Calculated properties

Ta2Nb2Mo2C3 (space group C2/m), (001) surface, 7.0 Å film by DFT-PBE (remark: doubtful: it includes the strain energy of another functional's geometry) → surface energy 2.3 J/m2
Na<sub>3</sub>Cl<sub>2</sub>I (10-10) (space group No. 164), 11.0 Å thick film by DFT-PBEsol (remark: doubtful: it includes the strain energy of another functional's geometry) → surface energy 0.4 J/m2
L21 GaMnCo<sub>2</sub> (110), 8.1 Å thick film by PET-OMat-S (machine-learned potential) → surface energy 2.1 J/m2
Ti<sub>2</sub>CN (001) (space group No. 59), 18.1 Å thick film by DFT (r2SCAN) (remark: doubtful: it includes the strain energy of another functional's geometry) → surface energy 4.0 J/m2
HfTi<sub>2</sub>CN<sub>2</sub> (010) (space group No. 44), 4.3 Å thick film by SevenNet-0 (machine-learned potential) → surface energy 1.5 J/m2
Cd3Se2Te (space group P63mc), (10-10) surface, 3.8 Å film by PBE+D3(BJ) (remark: doubtful: it includes the strain energy of another functional's geometry) → surface energy 0.3 J/m2
NbTaAsP (010) (space group No. 44), 3.4 Å thick film by DFT (r2SCAN) (remark: doubtful: it includes the strain energy of another functional's geometry) → surface energy 1.9 J/m2
InScO<sub>3</sub> (0001) (space group No. 148), 4.7 Å thick film by r2SCAN+rVV10 → surface energy 1.6 J/m2